## T-phase (P42/nmc) ZrO2 (100) film with 8 layers of metal ions and vacuum on both sides, indexed on a 3.6 × 3.6 × 5.2 Å cell, with 1 × (O replaced by 2 F) on each face per 37 Å² cell
r2SCAN+rVV10 results
remark: not checked against measurements; it may have no barrier to the lower form; only metastable
change from the bulk in the spacing between cation layers 1 and 2 (counted from the surface, mean of both faces): -17.2 %
change from the bulk in the spacing between cation layers 2 and 3 (counted from the surface, mean of both faces): 12.2 %
change from the bulk in the spacing between cation layers 3 and 4 (counted from the surface, mean of both faces): -6.8 %
change from the bulk in the spacing between cation layers 4 and 5 (counted from the surface, mean of both faces): 6.6 %

## carbon at a Σ = 7 (111) twist boundary in an fcc copper bicrystal, one solute atom per 1.16 nm²
r2SCAN meta-GGA results
remark: not checked against measurements
free-surface segregation energy from an interstitial site in bulk Cu (negative if bound) (solute left where the cleavage finds it): 0.15 eV

## gas-phase ion-pair formation e⁻ + MoF5(NHtBu) → MoF4(NHtBu)⁺ + F⁻ + e⁻
B2GP-PLYP-D3(BJ)//ωB97X-D3(BJ) results
remark: not checked against measurements
thermochemical threshold energy at 0 K: 8.53 eV

## Si(100)-2×1 fully covered by Cl-Si-Si-Cl dimers, recoil ejection of Cl from the surface, kick along the outward normal to the Cl atom, which has 1 Cl-Si bond to the surface and is outermost, 1.18 nm² cell at 0 K
r2SCAN molecular dynamics results
remark: this method missed its lab check on differences between elements' cohesive energies
threshold recoil energy: 5.02 eV
ratio of the threshold recoil energy to the frozen-atom removal energy: 1.24